Simulation summary

With DFT-r2SCAN, we obtain for an In atom (bonded to 5 O; 2.62 Å from the defect) at interstitial H (charge +1; as a hydroxyl; nearest metals Zn at 2.4 Å, In at 2.5 Å, Zn at 2.6 Å, In at 2.6 Å and In at 2.7 Å) in amorphous indium zinc oxide with an atomic In:Zn ratio of 1:1 (remark: such values missed their lab check, which had only other elements; a learned potential made the glass) an indium-115 quadrupolar coupling C_Q of 264 MHz and a quadrupole asymmetry parameter η of 0.55.

With DFT-HSE06, we obtain for Vac_O in rutile O₂Ti (P4₂/mnm) (charge 0, spin 1, about C1 symmetry, nucleus: Ti with 6 O at 2.00 to 2.03 Å, with the most spin) (remark: hardly checked against measurements for such a metal; the orbital term is left out, and may be large) a ⁴⁷Ti anisotropic hyperfine coupling b (A∥ = a + 2b) of 6.68 MHz.